NaBaCoH6 (P4/nmm) / r2SCAN, of the electrons alone, at long wavelengths / refractive index n 1.881 / birefringence Δn 0.054
IrSbAs (P21/c) / r2SCAN, of the electrons alone, at long wavelengths / refractive index n 4.671 / birefringence Δn 0.267
RbNaMg2F6 (P4mm) / r2SCAN, of the electrons alone, at long wavelengths / refractive index n 1.417 / birefringence Δn 0.001
NaCuCdS2 (P3m1) / r2SCAN, of the electrons alone / refractive index n 2.467 / birefringence Δn 0.375
Na2HgF4 (Pnma) / r2SCAN, of the electrons alone, at long wavelengths / refractive index n 1.618 / birefringence Δn 0.037
B4 MgSe / r2SCAN, of the electrons alone, at long wavelengths / refractive index n 2.057 / birefringence Δn 0.023 [lab value: MgSe (phase not stated): refractive index = 2.42 (at 589 nm)]
La2WO6 (P2/c) / r2SCAN, of the electrons alone, at long wavelengths / refractive index n 2.138 / birefringence Δn 0.099
RbLiPb2Te3 (R3m) / r2SCAN, of the electrons alone, at long wavelengths / refractive index n 3.044 / birefringence Δn 0.737
BaSnS3 (Pnma) / r2SCAN, of the electrons alone, at long wavelengths / refractive index n 2.593 / birefringence Δn 0.203
Na3VO4 (P-43m) / r2SCAN, of the electrons alone, at long wavelengths / refractive index n 1.602 / birefringence Δn 0.000
K2UZrO6 (Fm-3m) / PBEsol, of the electrons alone, at long wavelengths / refractive index n 2.243 / birefringence Δn 0.000
KAgBr2 (P4/mmm) / r2SCAN, of the electrons alone / refractive index n 1.922 / birefringence Δn 0.011
LiCdInS2 (R3m) / r2SCAN, of the electrons alone / refractive index n 2.499 / birefringence Δn 0.024
LiNbRhIn (F-43m) / r2SCAN, of the electrons alone, at long wavelengths / refractive index n 4.960 / birefringence Δn 0.000
NbP5O15 (P1) / r2SCAN, of the electrons alone, at long wavelengths / refractive index n 1.694 / birefringence Δn 0.065
TiCrRu2As2 (R3m) / r2SCAN, of the electrons alone, at long wavelengths / refractive index n 5.571 / birefringence Δn 0.572